Calculated properties

PbAlF₅ [C2/m, #12]
functional: r2SCAN+rVV10
net magnetization: 0.0 μ_B/atom